Calculated properties

Calculations on WNiRu3 (No. 8) with r²SCAN yield a computed bandgap of 0.00 eV.
With PBEsol, we obtain for CaNiGa4 (No. 51) a computed bandgap of 0.00 eV.
With r²SCAN, we obtain for neutral copper on the nickel site in BaNiCu2 (No. 160) (relative to the pure elements, supercell of 32 atoms) a formation energy E_f of -0.07 eV.
With r2SCAN+SOC, we obtain for the CuAuSn (1 1 0) surface (No. 216) (film 8.6 angstroms in thickness) a γ_surf of 0.84 J m-2.
Calculations on Hf3Cu4SiGe (No. 174) with rSCAN yield an electronic DOS in a window of about ±0.4 eV centered on the Fermi energy of 0.314 states/eV per atom.
Calculations on La2Si2O7 (No. 12) with PBEsol yield a lowest zone-center optical phonon frequency (negative if imaginary) of 49.49 cm^-1.
With MS-PBEl, we obtain for the (100) surface of BaIn2Te4 (P4/nbm) (12.7 Å film) a conduction band minimum below the vacuum level of 4.03 eV.
With SG4, we obtain for rhodium incorporated on the cobalt sublattice (site 1 of 2) in Co2NiCuAl4 (No. 25) (substitution level 1/8) an electronic DOS in a window of about ±0.4 eV centered on the Fermi energy of 0.411 states/eV per atom.
With SOGGA, we obtain for silver incorporated on the silicon sublattice in TiSi2 (No. 153) (substitution level 1/18) (remark: doubtful: it includes the strain energy of another functional's geometry) a ΔE_sub of 2.77 eV.
With PBEsol, we obtain for neutral aluminum on the niobium site in Ti2NbAl9 (No. 139) (relative to the pure elements, supercell of 48 atoms) a formation energy E_f of 2.28 eV.
Calculations on Y2HfC3 (No. 12) with r²SCAN yield a length of lattice vector a of 5.994 angstrom, a unit cell dimension b of 3.466 angstrom, a lattice parameter c of 8.622 angstrom, a calculated density of 7.274 g/cm³, an average nearest-neighbor distance ⟨dNN⟩ of 2.421 angstrom and an avg. distance from Hf to its 6 NNs of 2.348 angstrom.
Calculations on the Zn3S2Se (1 1 0) surface (No. 36) (film 7.6 angstroms in thickness) with r2SCAN+SOC yield a γ_surf of 0.45 J m-2.
With SCAN+rVV10, we obtain for ruthenium incorporated on the palladium sublattice in TiPdGe (No. 157) (substitution level 1/9) (remark: doubtful: the average over energy may be far from the value at the Fermi level itself, and can even change the other way) an electronic DOS in a window of about ±0.4 eV centered on the Fermi energy of 0.590 states/eV per atom.
Calculations on SnO2 (P63/mmc) with HSE06+BSE yield a ground-state direct-exciton binding energy of 1.065 eV. Experiment gives SnO2 (rutile, P42/mnm) an exciton binding energy of 0.033 eV (single crystal, 1.3 K, Rydberg of series n = 2 to 5, exciton absorption series).
Calculations on the ordered Ga0.8Al0.2Sb (1 0 0) surface (No. 119) (film 8.7 angstroms in thickness) with LDA yield a conduction band minimum below the vacuum level of 4.22 eV.
With vdW-DF3-opt2, we obtain for a neutral selenium vacancy (next to 1 Mg and 3 Zn) in Mg2Zn4S3Se3 (No. 8) (supercell size: 48 atoms) a computed maximum gap around the Fermi energy of 1.772 eV and a computed ε(lowest unoccupied) − ε(highest occupied) of 1.772 eV.
Calculations on the (010) surface of Pt5Pd4 (Immm) (16.5 Å film) with rMS-RPBEl (remark: doubtful: it includes the strain energy of another functional's geometry) yield a γ_surf of 2.05 J m-2.
Calculations on TaNb3W5 (No. 44) with PET-OMat-S (machine-learned potential) yield a V/N of 17.0 Å3/atom.
With PBEsol, we obtain for Ag2GaBO4 (No. 82) (remark: doubtful) a harmonic mean of the directional hole effective masses of 2.935 m_e.
With MACE-MPA-0 (machine-learned potential), we obtain for Ti3GaO6 (R3) a compression modulus of 200 GPa.
With PBEsol, we obtain for Mg2Rh5GaB2 (No. 127) an electronic DOS in a window of about ±0.4 eV centered on the Fermi energy of 0.286 states/eV per atom.
With r²SCAN, we obtain for the Co3PdNi2 (11-20) surface (No. 187) (film 6.3 angstroms in thickness) a WF of 4.45 eV.
With r2SCAN+rVV10, we obtain for neutral silicon on the copper site in ZrNbCu2Si4 (No. 99) (supercell size: 32 atoms) an electronic DOS in a window of about ±0.4 eV centered on the Fermi energy of 0.241 states/eV per atom.
With r²SCAN, we obtain for magnesium incorporated on the calcium sublattice in triclinic CaGe2O5 (substitution level 1/4) a ΔE_sub of 1.68 eV.
With LDA, we obtain for a 2D sheet of NbSeSI2 (No. 2) (1-layer-thick film) a computed minimum vertical band gap of 1.494 eV.
Calculations on In substituting for Sn in Ba2ScSnO6 (Fm-3m) (1 in 4) with r²SCAN yield an electronic DOS in a window of about ±0.4 eV centered on the Fermi energy of 0.747 states/eV per atom.
With PBEsol, we obtain for Pt substituting for Au in RbAuCl4 (C2/c) (1 in 6) a net spin magnetisation per cell of 1 μB and a largest local spin magnetic moment μ_spin of 0.430 μB.
With TM, we obtain for the ZrRuSb (1 1 0) surface (No. 216) (film 15.5 angstroms in thickness) an electronic DOS in a window of about ±0.2 eV centered on the Fermi energy of 1.107 states/eV per atom.
Calculations on the Fe4Ni5 (1 0 0) surface (No. 139) (film 7.5 angstroms in thickness) with EAM (force field) yield a γ_surf of 2.00 J m-2.
With r²SCAN, we obtain for a neutral magnesium vacancy in MgZn2O3 (No. 164) (supercell size: 48 atoms) (remark: doubtful) a net spin magnetisation per cell of 0.492 μB and a largest local spin magnetic moment μ_spin of 0.098 μB.
Calculations on Mg6Rh2Pt (No. 164) with r2SCAN+rVV10 yield an electronic DOS in a window of about ±0.4 eV centered on the Fermi energy of 0.302 states/eV per atom.
Calculations on the Ag2CrO2 (10-10) surface (No. 164) (film 7.6 angstroms in thickness) with PBEsol yield an electronic DOS in a window of about ±0.2 eV centered on the Fermi energy of 0.353 states/eV per atom, a spin polarization near the Fermi level of 77.21 % and a largest local spin magnetic moment μ_spin of 2.391 μB.